[B3LYP-D4/C-PCM with 12 explicit outer waters] aqueous [Ba(NO3)(H2O)8]⁺, bicapped square antiprismatic, singlet, ligand bound by 2 O; ligand, in any protonation state: nitrate: average Ba–O(ligand) bond length = 2.998 angstrom, ⟨r(Ba–OH2)⟩ = 2.899 angstrom, hydrogen-bond number NHB (donor: solute, acceptor: outer waters) = 14, nHB accepted from outer-shell waters = 7